{"formula": "K4PtPd", "sg": "R-3m", "case": "(11-20) surface, 8.0 Å film", "xc": "vdW-DF", "ionization energy [eV]": 2.52}
{"formula": "rhombohedral Sn3S2Se4", "sg": "R3", "case": "2D slab, layer count 1", "xc": "GGA-PBE", "remark": "doubtful", "ionization energy [eV]": 6.21}
{"formula": "SnPb3O4", "sg": "I4mm", "case": "sheet, 1 layer", "xc": "r²SCAN+rVV10", "remark": "doubtful", "ionization energy [eV]": 4.53}
{"formula": "Nowotny–Juza LiZnP", "case": "(110) face, 10.2 Å thick", "xc": "PBE+D3(BJ)", "ionization energy [eV]": 4.15}
{"formula": "CuPt-ordered In2PAs", "case": "(11-20) face, 6.3 Å thick", "xc": "GGA-PBEsol", "ionization energy [eV]": 5.06}
{"formula": "2H-SnS2", "case": "2D slab, N = 3 layers", "xc": "PBEsol+D3(BJ)", "ionization energy [eV]": 6.67, "experiment": "SnS2 (P-3m1): ionisation energy = 6.54 eV"}
{"formula": "tetragonal SrHfO3", "sg": "I4/mcm", "case": "(100) surface, 5.7 Å film", "xc": "GGA-PBEsol", "ionization energy [eV]": 5.34}
{"formula": "trigonal InAl2P3", "sg": "P3m1", "case": "(11-20) face, 8.0 Å thick", "xc": "WC", "ionization energy [eV]": 5.59}
{"formula": "orthorhombic NaBF4", "case": "(001) face, 3.4 Å thick", "xc": "HSE06@PBE", "ionization energy [eV]": 10.95}
{"formula": "trigonal MgZnTe2", "sg": "P3m1", "case": "(11-20) face, 11.2 Å thick", "xc": "PBE0@PBE", "ionization energy [eV]": 6.42}
{"formula": "orthorhombic NaSi2N3", "sg": "Cmc21", "case": "(110) face, 4.8 Å thick", "xc": "GGA-PBEsol", "ionization energy [eV]": 4.25}
{"formula": "PbFCl-type ZrOS", "case": "(100) face, 3.6 Å thick", "xc": "GGA-PBE", "ionization energy [eV]": 6.41}
{"formula": "orthorhombic Hg2ZnSeTe2", "sg": "Imm2", "case": "(100) face, 6.6 Å thick", "xc": "PBE+D3(BJ)", "ionization energy [eV]": 4.99}
{"formula": "HfO2", "sg": "P42/nmc", "case": "(100) surface, 3.6 Å film", "xc": "HSE06@PBE", "ionization energy [eV]": 7.37}
{"formula": "Sb2Se2Te", "case": "neutral Se vacancy in a sheet, supercell size: 35 atoms", "xc": "GGA-PBEsol", "ionization energy [eV]": 4.98}
{"formula": "hexagonal KSnAs", "sg": "P63mc", "case": "(10-10) face, 7.1 Å thick", "xc": "DFT-LDA", "ionization energy [eV]": 3.34}